MnFeCoRh in F-43m, No. 216 was studied in r²SCAN, where its volumetric mass density equals 8.88 g/cm3, its decomposition energy ΔE$_{d}$ (compound minus competing phases) equals 62 meV atom⁻¹, its E$_{coh}$ per atom equals 4.77 eV atom⁻¹ and its DOS at the Fermi level equals 0.25 per eV per atom. Within r2SCAN+rVV10, TaGe$_{2}$(10-11) [P6$_{2}$22]/AlN(11-20) [P6$_{3}$mc] is found to have a shortest nearest-neighbor distance across the interface of 1.94 Å and an interface dipole potential of 0.950 eV. Within r2SCAN+rVV10, SnO$_{2}$(100) [P4$_{2}$/mnm]/Cu$_{2}$CdSiS$_{4}$(110) [Pmn2$_{1}$] is found to have a work of separation of 0.367 J/m^2, a shortest nearest-neighbor distance across the interface of 2.18 Å and an interface dipole potential of 0.986 eV. Pt(001) on BaO(001) (rock salt structure) was studied in r2SCAN+rVV10 (remark: this method failed a lab check: a work of adhesion's change between two substrates), where its work of separation equals 1.53 J/m^2, its work of adhesion (capped at twice the metal surface energy) equals 1.53 J/m^2 and its Young contact angle θ$_{Y}$ equals 113 degrees. Pt(111) [Fm-3m] on an YAlO$_{3}$(100) [Pnma] substrate was studied in r2SCAN+rVV10 with HSE06 band edges (remark: this method failed a lab check: a barrier's change between two metals on one substrate), where its barrier height Φ$_{Bn}$ equals 3.83 eV and its barrier height Φ$_{Bp}$ equals 3.52 eV. Hf$_{6}$PtAlSb in P-6, No. 174 was studied in r²SCAN, where its modulus of rigidity (G) equals 75 GPa and its Young's modulus of elasticity equals 190 GPa. Within r2SCAN+rVV10 with HSE06 band edges, Na$_{2}$O(110) [Fm-3m] grown on BaCu$_{2}$O$_{2}$(001) [I4$_{1}$/amd], coincidence cell 2 is found to have a hole barrier from Na$_{2}$O into BaCu$_{2}$O$_{2}$ of -0.827 eV and an electron barrier from BaCu$_{2}$O$_{2}$ into Na$_{2}$O of 0.181 eV. PtTa on amorphous SiO2 was studied in r²SCAN (remark: a learned potential made the glass), where its effective gate work function φ$_{m}$,eff equals 4.29 eV, its work function of the metal surface exposed by separating the interface equals 4.38 eV and its unrelaxed work of separation equals 1.32 J/m^2. Within a dielectric-dependent hybrid + spin-orbit coupling, the Sr$_{x}$Pb$_{1-x}$TiO$_{3}$ (x = 0.5)/NaSbO$_{3}$ heterojunction on CaTiO$_{3}$(001) is found to have a hole barrier from Sr$_{0.5}$Pb$_{0.5}$TiO$_{3}$ into NaSbO$_{3}$ of 2.51 eV, a calculated bandgap of Sr$_{0.5}$Pb$_{0.5}$TiO$_{3}$ of 2.27 eV and a calculated bandgap of NaSbO$_{3}$ of 3.93 eV. Ni(001)/SrMoO$_{4}$(112) (scheelite structure) was studied in r2SCAN+rVV10 (remark: this method failed a lab check: a work of adhesion's change between two substrates), where its work of separation equals 1.11 J/m^2, its work of adhesion (capped at twice the metal surface energy) equals 1.11 J/m^2 and its Young contact angle θ$_{Y}$ equals 128 degrees. a vertical ZrS$_{3}$/Bi$_{2}$Te$_{3}$ heterostructure of monolayers was studied in r2SCAN+rVV10 with HSE06 band edges (remark: this method failed a lab check: barrier for holes), where its hole barrier from Bi$_{2}$Te$_{3}$ into ZrS$_{3}$ equals 0.976 eV. NaCl(100) [Fm-3m]/AlNbO$_{4}$(001) [C2/m] was studied in r2SCAN+rVV10, where its work of separation equals 0.314 J/m^2, its shortest nearest-neighbor distance across the interface equals 2.81 Å and its interface dipole potential equals -0.177 eV.